Simulation summary

- WMo2S5Te (space group P3m1, #156), +1% (0001) biaxial strain, out-of-plane dimension fixed: rVV10 elastic strain energy 2.828 meV atom⁻¹, mean in-plane stress (negative in compression) 2.277 GPa
- Al3P2As (space group I-4m2, #119), biaxially strained by +1.5% in the (001) plane: PET-OMat-S (machine-learned potential) elastic strain energy 3.541 meV atom⁻¹, mean in-plane stress (negative in compression) 1.710 GPa
- delafossite CuAlO2 (space group R-3m), +2% biaxial strain in the (10-10) plane: r2SCAN+rVV10 elastic strain energy 11.91 meV atom⁻¹, mean in-plane stress (negative in compression) 9.352 GPa
- Ga2AlAs3 (space group I-4m2, #119), biaxially strained by +1% in the (001) plane: PBEsol+D3(BJ) elastic strain energy 1.556 meV atom⁻¹, mean in-plane stress (negative in compression) 1.095 GPa
- Cd2Zn3Se3Te2 (space group R3m, #160), biaxially strained by -0.5% in the (11-20) plane: Stillinger-Weber (force field) elastic strain energy 0.440 meV atom⁻¹, mean in-plane stress (negative in compression) -0.520 GPa
- GeBi4Te7 (space group P-3m1, #164), -2.4% axial strain along [11-20] at fixed cross-section: GFN1-xTB (tight binding) elastic strain energy 5.898 meV atom⁻¹, σ (uniaxial, tension positive) -2.855 GPa
- palladium diselenide (space group Pa-3, #205), biaxially strained by +1.5% in the (001) plane: optB86b-vdW elastic strain energy 2.501 meV atom⁻¹, mean in-plane stress (negative in compression) 1.470 GPa
- LaScIn2O6 (space group R-3, #148), uniaxial strain ε = +0.8% along [11-20]: DFT (PBEsol) elastic strain energy 0.509 meV atom⁻¹, σ (uniaxial, tension positive) 1.368 GPa
- 3R-tungsten(IV) sulfide (space group R3m, #160), shear strain of +4.5% between the [11-20] and [0001] directions: MACE-MPA-0+D3(BJ) (machine-learned potential) elastic strain energy 1.348 meV atom⁻¹, τ 0.657 GPa
- rock-salt NaCl (space group Fm-3m), +1.6% biaxial strain in the (110) plane: DFT (r2SCAN) elastic strain energy 1.559 meV atom⁻¹, mean in-plane stress (negative in compression) 0.894 GPa
- indium gallium zinc oxide (space group R3m, #160), biaxially strained by -2% in the (0001) plane: optPBE-vdW elastic strain energy 8.574 meV atom⁻¹, mean in-plane stress (negative in compression) -5.715 GPa
- B4PAs2Sb (space group Pmm2, #25), biaxially strained by +1% in the (100) plane: DFT (PBEsol) elastic strain energy 2.926 meV atom⁻¹, mean in-plane stress (negative in compression) 3.345 GPa
- Ca3AlO (space group Pm-3m, #221), uniaxial strain ε = -0.5% along [110]: DFT-LDA (remark: doubtful: the k-mesh, or the interpolation on it, may be too coarse) elastic strain energy 0.174 meV atom⁻¹, σ (uniaxial, tension positive) -0.452 GPa
- Pd4PtAg4 (space group I4/mmm, #139), uniaxial strain ε = +2% along [001]: PET-OMat-S (machine-learned potential) elastic strain energy 1.380 meV atom⁻¹, σ (uniaxial, tension positive) 1.406 GPa
- tetragonal platinous sulfide, +2% axial strain along [100] at fixed cross-section: DFT (PBEsol) elastic strain energy 4.698 meV atom⁻¹, σ (uniaxial, tension positive) 4.055 GPa
- zinc-blende aluminium antimonide, biaxially strained by -1.2% in the (001) plane: DFT (PBEsol) elastic strain energy 2.219 meV atom⁻¹, mean in-plane stress (negative in compression) -1.001 GPa
- HfSnO4 (space group Cmmm), -2.25% biaxial strain in the (100) plane, other dimensions held: PET-MAD-S 1.6 (machine-learned potential) elastic strain energy 24.39 meV atom⁻¹, mean in-plane stress (negative in compression) -14.89 GPa
- magnesium telluride (space group F-43m, #216), uniaxial strain ε = -1% along [110]: AM05 elastic strain energy 0.376 meV atom⁻¹, σ (uniaxial, tension positive) -0.348 GPa
- La2MnCoSi6 (space group Amm2, #38), biaxially strained by -0.75% in the (001) plane: MACE-MPA-0 (machine-learned potential) elastic strain energy 1.086 meV atom⁻¹, mean in-plane stress (negative in compression) -1.364 GPa
- trigonal silver(I) dicyanamide, uniaxial strain ε = +3% along [1-100]: DFT (r2SCAN) elastic strain energy 0.380 meV atom⁻¹, σ (uniaxial, tension positive) 0.263 GPa
- InGaS2 (space group R3m, #160), biaxially strained by -3% in the (0001) plane: rev-vdW-DF2 elastic strain energy 15.35 meV atom⁻¹, mean in-plane stress (negative in compression) -3.566 GPa
- CaN2Cl2 (space group C2/m, #12), +2.4% (001) biaxial strain, out-of-plane dimension fixed: r2SCAN+D3(BJ) elastic strain energy 3.537 meV atom⁻¹, mean in-plane stress (negative in compression) 0.880 GPa
- K2Na2MgZn3P4 (space group Fmm2, #42), uniaxial strain ε = +1% along [100]: DFT (PBEsol) elastic strain energy 0.507 meV atom⁻¹, σ (uniaxial, tension positive) 0.761 GPa
- Si3GeSn2 (space group P3m1, #156), -2.25% (0001) biaxial strain, out-of-plane dimension fixed: MACE-MPA-0 (machine-learned potential) elastic strain energy 13.27 meV atom⁻¹, mean in-plane stress (negative in compression) -3.891 GPa